Calculated properties

compound; symmetry; case; method; remark; result
Ti2AlC; R3m; -; r²SCAN; -; "near-Fermi-level density of states (DOS, window half-width ≈ 0.2 eV) 0.332 states/eV per atom; ⟨v_F⟩ 4.358 10⁵ m/s"
Sn3Se2Te4; P-3m1; -; HSE06+D3(BJ); -; near-Fermi-level density of states (DOS, window half-width ≈ 0.2 eV) 0.445 states/eV per atom
stillwellite-type PbBPO5; -; +2.4% biaxial strain in the (10-10) plane; LAK; -; calculated band gap 4.94 eV
CsSnBiBr6; P-31c; -; PET-OMAD-S+D3(BJ) (machine-learned potential); doubtful: it relaxed to a cell whose proportions differ from the given one's by over 8%; "highest Gamma-point phonon wavenumber of the calculated cell 182.9 cm^-1; configurational energy (P312 ordering taken as zero) -0.410 meV/atom"
Cs2Te5; C2/m; on the lattice of Rb2Te5; HSE; -; "average nearest-neighbour interatomic distance 3.084 Å; avg. NN distance at the Cs site (10 neighbors) 3.931 Å"
C7H5NO5; P-1; -1.6% biaxial strain in the (100) plane; DD-r2SCANH; -; calculated lowest direct band-gap energy E_dir 5.151 eV
CsTl2NbTe4; I-42m; -; r2SCANh; -; calculated lowest direct band-gap energy E_dir 2.404 eV
CdGaSbTe; R3m; -; PET-OMAD-S (machine-learned potential); -; min. optical phonon freq. at Γ (imag. as negative) 35.99 cm^-1
ordered Na0.5Li0.5NbS2; P-3m1; -; HSE; -; volume per atom 16.6 A^3/atom
Sr2FeTaO6; P4/mmm; +2% biaxial strain in the (001) plane; v2-sregTM; -; net magnetization 0.44 μB per atom
YZrPt2; P4/mmm; -; PET-OMAD-S (machine-learned potential); -; "C44 30.57 GPa; Poisson's ratio (Hill) 0.375; longitudinal acoustic velocity (polycrystalline average) 3.778 km s⁻¹; polycrystalline shear wave velocity 1.690 km s⁻¹; Debye temperature derived from elastic moduli 210.8 K"
Fe3RhSi4; R3; -; GGA-PBEsol; -; "mass density 7.028 g/cc; average nearest-neighbour interatomic distance 2.289 Å; a-axis lattice constant 6.330 Å; c lattice constant 7.818 Å; avg. NN distance at the Rh site (13 neighbors) 2.586 Å"
As2PTe3; P-3m1; -; r2SCAN+rVV10; -; near-Fermi-level density of states (DOS, window half-width ≈ 0.4 eV) 0.192 states/eV per atom
Pd2Ni; I4/mmm; spins alternating (101) planes; HSE; -; net magnetization 0.00 μB per atom
Mg2Ni10As3P; C2; +3% biaxial strain in the (010) plane; CHGNet 0.3.0 (machine-learned potential); -; "total energy per atom referenced to zero strain 7.663 meV/atom; avg. in-plane stress (+ = tension) 2.996 GPa"
Au3Ga2; P-3m1; -; rSCAN; -; calculated band gap 0.00 eV